[r²SCAN] Ca3La2N4 (space group C2/m, No. 12): mass density = 4.38 g/cc, energy relative to competing phases = 16 meV/atom, cohesive energy of the solid = 4.89 eV atom⁻¹